Simulation summary

* thermal atomic layer deposition of iridium from Ir(cod)Cp and NH3 on the Ir(111) surface, doses: 10 Pa for 2 s then 100 Pa for 10 s, with 5 s purges, cod: 1,5-cyclooctadiene: a mean-field microkinetic model on r2SCAN+rVV10//rev-vdW-DF2 (worse than guessing on published processes) (remark: this model missed its lab check; the model has no sink for the precursor's carbon, so any that stays limits growth; no growth of Ir, with solid C favoured; that may be false, as this functional puts deposition too far uphill; not yet steady) net Ir growth per cycle at 300 °C 0.00 atoms/nm²